HSE06 hybrid DFT run on YbAl2 [Fd-3m], neutral Al vacancy, 24-atom cell, Yb-rich (remark: doubtful: it includes the strain energy of another functional's geometry) finished: formation energy = 1.01 eV
SevenNet-l3i5 (machine-learned potential) run on Y4SnBi2 [I-42d], neutral Y self-interstitial (Y_i), 28-atom cell, from the pure elements finished: formation energy = 2.57 eV
MACE-MPA-0 (machine-learned potential) run on YSc5Ga2N8 [Cm], neutral vacancy on the Ga sublattice (V_Ga) (5-fold site), 48-atom cell, from the pure elements finished: formation energy = 2.73 eV
vdW-DF2 run on ordered W0.25Mo0.75SSe0.5Te0.5 [P3m1], neutral vacancy on the Mo sublattice (V_Mo) (next to 6 Te), 36-atom cell, from the pure elements (remark: doubtful: it includes the strain energy of another functional's geometry) finished: formation energy = 0.85 eV
r²SCAN+SOC run on Nb4AlC2P [P-6m2], neutral antisite C on the P sublattice (C_P), 32-atom cell, from the pure elements finished: formation energy = 1.98 eV
MACE-MPA-0 (machine-learned potential) run on MnSnSe4, neutral antisite Se on the Sn sublattice (Se_Sn) in a sheet, 36-atom cell, from the pure elements finished: formation energy = 1.36 eV
HSE06 hybrid DFT run on Sc2ZrAl6 [P6/mmm], neutral vacancy on the Zr sublattice (V_Zr), 54-atom cell, from the pure elements (remark: doubtful: it includes the strain energy of another functional's geometry) finished: formation energy = 2.51 eV
r2SCAN meta-GGA run on La2Cu3MnGe4 [P-4m2], neutral vacancy on the La sublattice (V_La), 30-atom cell, from the pure elements finished: formation energy = 4.74 eV
AM05 run on Ta5Se2, neutral vacancy on the Se sublattice (V_Se) in a sheet, 28-atom cell, Se-rich (remark: doubtful: it includes the strain energy of another functional's geometry) finished: formation energy = 2.69 eV
PET-OMat-S (machine-learned potential) run on Fe2CoNi [Cm], neutral vacancy on the Fe sublattice (V_Fe) (next to 9 Fe and 3 Ni), 36-atom cell, from the pure elements finished: formation energy = 1.51 eV
r²SCAN-L run on Hf2ZnC [R-3m], neutral Zn vacancy, 28-atom cell, from the pure elements (remark: doubtful: it includes the strain energy of another functional's geometry) finished: formation energy = 1.60 eV
r2SCAN meta-GGA run on Ni3Fe [Cm], neutral Ni vacancy (site 2 of 4), 32-atom cell, Ni-rich finished: formation energy = 1.65 eV
HSE06 hybrid DFT run on ordered In0.5Ga0.5P [R3m], neutral antisite P on the In sublattice (P_In) (site 1 of 4), 48-atom cell, from the pure elements (remark: doubtful: it includes the strain energy of another functional's geometry) finished: formation energy = 2.51 eV
PET-OMAD-S (machine-learned potential) run on ZrWGe [Pnma], neutral vacancy on the Ge sublattice (V_Ge), 24-atom cell, from the pure elements finished: formation energy = 3.59 eV
SevenNet-0 (machine-learned potential) run on ZrTiGe4O12 [C2], neutral O vacancy (site 3 of 6), 36-atom cell, from the pure elements finished: formation energy = 3.68 eV
PET-MAD-S 1.6 (machine-learned potential) run on CaCo2SiGe [I4mm], neutral Ca vacancy, 25-atom cell, from the pure elements finished: formation energy = 3.30 eV